First-principles data

Calculations on slip by 1/3[11-2-3] on (01-11) in ZrB2 (P6/mmm) (between atomic planes 1.45 Å apart) with PBEsol on r2SCAN geometries (remark: not checked against measurements) yield an unstable stacking fault energy γ_usf with relaxation only normal to the slip plane of 4474 mJ/m².

Calculations on slip by 1/3[-12-10] on (10-10) in Hf (P63/mmc) (under 3% compressive strain along the plane's normal, counting the work against that constant stress) with LDA on r2SCAN geometries (remark: not checked against measurements) yield an unstable stacking fault energy γ_usf with relaxation only normal to the slip plane of 426 mJ/m².

Calculations on 1/2[1-10](111) slip in CdTe (F-43m, #216) (on the shuffle plane, 3% out-of-plane compression, constant-stress work term included) with r2SCAN (remark: not checked against measurements) yield a γus (normal and lateral relaxation) of 351 mJ/m² and a normalised shear displacement at the peak of the γ-line, relaxed laterally and along the normal of 0.5.

Calculations on glide by [0001] on the (10-10) slip plane of GaP (P63mc, #186) (interplanar spacing 2.22 Å at the slip plane) with PBEsol on r2SCAN geometries (remark: not checked against measurements) yield an unstable stacking fault energy γ_usf with relaxation only normal to the slip plane of 1630 mJ/m².

Calculations on 1/2[1-10](111) slip in AlAs (F-43m, #216) (shuffle set, 2% biaxial compressive strain in the slip plane) with HSE06 on r2SCAN geometries (remark: not checked against measurements) yield an unstable stacking fault energy γ_usf with relaxation only normal to the slip plane of 1162 mJ/m².

Calculations on 1/2[110](001) slip in NiSi2 (Fm-3m, #225) (interplanar spacing 1.35 Å at the slip plane) with LDA on r2SCAN geometries (remark: not checked against measurements) yield an unstable stacking fault energy γ_usf with relaxation only normal to the slip plane of 1952 mJ/m².

With LDA on r2SCAN geometries, we obtain for glide by [001] on the (110) slip plane of AlRh (Pm-3m, #221) (2% biaxial tensile strain in the plane) (remark: not checked against measurements) an unstable stacking fault energy γ_usf with relaxation only normal to the slip plane of 1547 mJ/m².

Calculations on 1/2[1-10](111) slip in InP (F-43m, #216) (on the shuffle plane, electron density ne = 10×10²⁰ /cm³ (free carriers)) with r2SCAN (remark: not checked against measurements) yield a γus (normal and lateral relaxation) of 614 mJ/m² and a normalised shear displacement at the peak of the γ-line, relaxed laterally and along the normal of 0.5.